When Ta₃SiBi₂ [P4/nmm] is calculated with r2SCAN+rVV10, the crystallographic density Dx is 12.41 g/cm3, the energy relative to competing phases is 296 meV/atom, the cohesive energy (E_coh) is 5.85 eV/atom and the Fermi-level density of states is 0.43 per eV per atom.
We ran DFT (r2SCAN) on Li₄AsN₃ [Ibca] and found that its crystallographic density Dx is 3.18 g/cm3, its energy relative to competing phases is -3 meV/atom and its cohesive energy (E_coh) is 3.49 eV/atom.
When cerium manganese iron boride (CeMnFeB₆) [Imm2] is calculated with DFT (r2SCAN), the crystallographic density Dx is 6.36 g/cm3, the energy relative to competing phases is 5 meV/atom, the cohesive energy (E_coh) is 5.98 eV/atom and the Fermi-level density of states is 0.26 per eV per atom.
When In₄C₄PH₁₂ClF₁₂ [R3m] is calculated with DFT (r2SCAN), the crystallographic density Dx is 3.62 g/cm3, the energy relative to competing phases is 39 meV/atom and the cohesive energy (E_coh) is 3.90 eV/atom.